First-principles data

CoGeSTe (Cm, no. 8), on the lattice of SnGeSTe
functional: GGA-PBEsol
avg. NN distance r_NN: 2.471 Å
average Co-site bond length (6 nearest neighbors): 2.662 Å